Calculated properties

According to r²SCAN+rVV10, XeBr2 (Pmma) has a formation energy of -0.06 eV/atom.
According to r²SCAN+U, Mg2NiO5Zn2 (R-3m) has a bulk modulus of 185 GPa.
At the r²SCAN+DMFT at 600 K level, Mn3N4Re (P-43m) (double counting: following, kelvin: 600) shows a magnetic ions' share of the states at the poorer edge of the gap by DMFT, taken as 0 if there is no gap or a wide band sets it of 0.00 %.
According to DFT-r2SCAN, HfMn2Nb (I4/mmm) has a volume of 17.0 Å³/atom.
At the DFT-r2SCAN level, N4Nb2Ni (C2/m) (remark: the magnetic order is undecided) shows a largest atomic moment of 0.31 μB, a magnetisation of 0.03 T, a size of the spin polarisation at Fermi level of 7 % and a lead of parallel spins over the best other order of 0.0 meV per magnetic atom.
At the DFT-r2SCAN level, LaTbMgGa (F-43m) shows a volume of 26.5 Å³/atom.
According to r²SCAN+rVV10, MoTe (P63/m) has a density of 6.83 g/cm³, a cohesive energy of 4.49 eV/atom and a states at Fermi level of 0.433 per eV per atom.
According to DFT-r2SCAN, OPtTh(001) (P4/nmm) has a surface energy of 1.00 J/m2.